DFT results

* wurtzite beryllium oxide (P63mc, hexagonal), Ag-for-Be substitution: DFT-r2SCAN QTAIM charge of the Ag atom with the defect in the +2 charge state 1.27 e, QTAIM charge of the Ag atom with the defect in the +1 charge state 1.15 e, QTAIM charge of the Ag atom with the defect in the 0 charge state 0.91 e, QTAIM charge of the Ag atom with the defect in the -1 charge state 0.55 e, QTAIM charge of the Ag atom with the defect in the -3 charge state -0.68 e